DFT results

* hexagonal lanthana, silicon at the lanthanum position (Si$_{La}$), charge 0, spin 1/2, about Cs symmetry, nucleus: La with 7 O at 2.35 to 2.76 Å, 4.06 Å from the atom with the most spin, mean of 2 alike: PBEsol on HSE06 geometries (remark: hardly checked against measurements for such a metal; this charge is never the stable one; probably depends on the cell's size; the orbital term is left out, and may be large; the isotropic part lacks core polarization) isotropic HFCC for lanthanum-139 14.4 MHz, anisotropic ¹³⁹La hyperfine coupling constant b (A∥ = a + 2b) -0.23 MHz